Computed values

Co4Ru3Ni in P-4m2 by DFT-r2SCAN (remark: doubtful) -> average volume per atom 12.0 Å3/atom
Zn4SnSiGe2P8 in Cm by PET-OMAD-S (machine-learned potential) -> average volume per atom 20.2 Å3/atom
Ca3InN3 in P63/m by DFT-HSE06 -> average volume per atom 17.2 Å3/atom
Si4CGe3 in Pmm2 by PET-OMAD-S (machine-learned potential) -> average volume per atom 17.8 Å3/atom
AgCu5 in P4/mmm by MACE-MPA-0 (machine-learned potential) -> average volume per atom 13.1 Å3/atom
Ti3Fe2Al in P4/mmm by BEEF-vdW -> average volume per atom 14.0 Å3/atom
Hf2Ta3VC6 in C2/m by PET-OMat-S (machine-learned potential) -> average volume per atom 11.3 Å3/atom
KNaRu2O6 in C2/c by DFT-PBEsol (remark: not the ground state) -> average volume per atom 18.6 Å3/atom
RbICl in Cmcm by DFT-HSE06 -> average volume per atom 48.3 Å3/atom
L21 MnFe2Al by DFT-PBEsol (remark: not the ground state) -> average volume per atom 11.1 Å3/atom
Nb2CuZn3 in P63/mmc by MACE-MPA-0 (machine-learned potential) -> average volume per atom 14.9 Å3/atom
Cd3HgSeTe3 in Cm by DFT-r2SCAN -> average volume per atom 33.7 Å3/atom